DFT results

compound; space group; system; method; remark; result; measured
AlGaBAs3; P3m1, trigonal; (11-20) face, 5.8 Å slab; HSE06@PBE; -; CBM depth below vacuum 4.01 eV; -
ordered W0.75Mo0.25N; Cm, monoclinic; neutral W-site vacancy (V_W) (site 3 of 3), 24-atom simulation cell, with respect to the elemental phases; PET-MAD-S 1.6 (machine-learned potential); -; formation enthalpy -2.47 eV; -
Co2Mn; P-3m1, trigonal; (0001) face, 17.9 Å slab; LDA; doubtful; density of states at the Fermi energy 1.632 states/eV per atom; -
Ti4C2TeSe3; Amm2, orthorhombic; -; LDA; doubtful: it includes the strain energy of another functional's geometry; enthalpy of formation -0.60 eV atom⁻¹; -
RuCuAl2; P4/mmm; Ga substituting for Al, 1 in 16; PET-MAD-S 1.6 (machine-learned potential); -; energy of substitution 0.68 eV; -
GaInAsSb; R3m, rhombohedral; (11-20) face, 6.5 Å slab; PBEsol; -; ionisation energy 4.80 eV; -
Si-I; -; (001) face, 6.8-Å-thick slab passivated with hydrogen; HSE06@PBE; -; calculated bandgap energy 2.41 eV; bulk Si (Fd-3m): band gap = 1.17 eV (indirect)
ordered SnS1.5Te0.5; Ima2, orthorhombic; Bi atom occupying a Sn lattice site (Bi_Sn) (next to 4 S and 2 Te), 25% Bi doping; LAK; -; average DOS within approximately ±0.4 eV of the Fermi level 0.222 states/eV per atom; -
Ruddlesden-Popper CoNdSrO4; I4mm, tetragonal; -; PBEsol; -; "cell length a 3.734 angstrom; lattice constant c 12.04 angstrom; density ρ 7.019 g/cm3; average nearest-neighbor distance 2.043 angstrom; mean Co–neighbor distance (6 nearest neighbors) 1.913 angstrom"; -
cubic AlAs; -; (110) face, 6.0 Å slab; HSE06; -; ionisation energy 5.80 eV; AlAs (F-43m): ionisation energy = 6 eV
ordered AgMg1.5Zn0.5; P6_3/mmc, hexagonal; -; LDA; -; average DOS within approximately ±0.4 eV of the Fermi level 0.251 states/eV per atom; -
bcc Ta; -; neutral vacancy (V_Ta), calculated in a cell of 32 atoms; PBE; -; average DOS within approximately ±0.4 eV of the Fermi level 1.180 states/eV per atom; -
AlScGaInO6; Cm, monoclinic; -; MACE-MPA-0 (machine-learned potential); -; bulk elastic modulus 141 GPa; -
L11 CuNi; -; (10-10) face, 5.7 Å slab; PBEsol; doubtful; spin polarization around the Fermi energy -45.62 %; -
Ru3CoSi8; Pm-3m, cubic; -; PBE; doubtful: it includes the strain energy of another functional's geometry; excess enthalpy over a mechanical mixture of Fm-3m CoSi2 and Fm-3m RuSi2 -9.376 meV atom⁻¹; -
GaTeCl; -; Sn atom occupying a Ga lattice site (Sn_Ga) in a sheet, 1-in-12 replacement; AM05; doubtful: it includes the strain energy of another functional's geometry; energy of substitution 1.26 eV; -
WMoSeTe3; P3m1; Sb substituting for Se, 1 in 4; PET-OMAD-S (machine-learned potential); doubtful: it includes the strain energy of another functional's geometry; energy of substitution 1.38 eV; -
ScTaPt2; Amm2; (010) surface, 5.8 Å film; PBEsol; -; workfunction 3.90 eV; -
rutile-type IrO2; -; -; PBEsol; -; average DOS within approximately ±0.2 eV of the Fermi level 0.477 states/eV per atom; -
tetragonal scheelite VBiO4; I4_1/a, tetragonal; (001) face, 11.8 Å slab; PBE; -; calculated minimum vertical band gap 2.254 eV; -
LiPbOI; C2/m; neutral I interstitial, 24-atom cell, from the pure elements; PBE; -; formation enthalpy 1.08 eV; -
Al2O3; Pbcn, orthorhombic; (100) face, 14.2 Å slab; LDA; doubtful: it includes the strain energy of another functional's geometry; specific surface energy 1.64 J/m2; Al2O3 (phase not stated): mean surface energy = 0.905 J/m² (face)
L10 PdNi; -; (110) face, 9.4 Å slab; PBEsol; -; "average nearest-neighbor distance 2.539 angstrom; slab thickness d between the centres of the outermost atoms 7.613 angstrom; shortest interatomic distance 2.486 angstrom"; -
LuAsO4; I41/amd; neutral Lu vacancy, 48-atom cell, from the pure elements; PET-OMat-S (machine-learned potential); -; formation enthalpy 15.86 eV; -
ordered TiGe0.5Si1.5; C2, monoclinic; neutral antisite Si on the Ti sublattice (Si_Ti) (next to 3 Ge and 7 Si), calculated in a cell of 36 atoms; PBE; -; "mean radial displacement of the defect's first coordination shell (positive outward) 0.053 angstrom; maximum atomic displacement in the host lattice 0.113 angstrom"; -
In3Pd2; P-3m1, trigonal; (0001) face, 16.9 Å slab; PBE; -; average DOS within approximately ±0.2 eV of the Fermi level 0.386 states/eV per atom; -
TiPN3; Amm2; O substituting for N (next to 1 P), 1 in 18; PBE; -; "cell length a 2.825 angstrom; b-axis lattice constant 5.361 angstrom; lattice constant c 8.618 angstrom; mean distance between the dopant and the closest atom 1.592 angstrom; relative change in mean atomic volume 0.361 %"; -
PdPtSe2S2; P2_1/c, monoclinic; (001) face, 8.4 Å slab; HSE06@PBE; -; calculated bandgap energy 0.56 eV; -
Bi2Sb2STe5; Pm, monoclinic; ultrathin sheet, 3 layers thick; LDA; -; calculated minimum vertical band gap 0.275 eV; -
CaAsP2; C2/m, monoclinic; -; PET-OMAD-S (machine-learned potential); -; enthalpy of formation -0.62 eV atom⁻¹; -
CaPtSi3; I4mm; -; LDA; -; average DOS within approximately ±0.4 eV of the Fermi level 0.289 states/eV per atom; -
Mg2Li3; C2/m, monoclinic; (110) face, 9.1 Å slab; RPBE; -; calculated bandgap energy 0.00 eV; -